With B3LYP-D4/C-PCM with 12 explicit outer waters, we obtain for the aqueous species Cr(NH3)6³⁺ (octahedral, quartet) an average Cr–NH3 bond length of 2.087 Å, a count of donated hydrogen bonds to outer-sphere water of 12 and a number of HOH···solute hydrogen bonds from the outer waters of 0.00.
Calculations on the aqueous species Cr(NH3)5(H2O)³⁺ (octahedral, quartet) with B3LYP-D4/C-PCM with 12 explicit outer waters yield an average Cr–NH3 bond length of 2.082 Å, an average Cr–OH₂ bond length of 2.020 Å, a count of donated hydrogen bonds to outer-sphere water of 9 and a number of HOH···solute hydrogen bonds from the outer waters of 0.00.